α-RuP4 (space group P21/c), temperature: 600, bands: hse06, carriers: holes, doping: 19 by phonons at Γ and the response to a field (r²SCAN) => static permittivity, as AMSET was given it 19.7, polar phonon's effective energy 36 meV
Tl2SiTe3 (space group P21/c), temperature: 600, bands: hse06, carriers: electrons, doping: 19 by phonons at Γ and the response to a field (r²SCAN+rVV10) => static permittivity, as AMSET was given it 23.7, polar phonon's effective energy 10 meV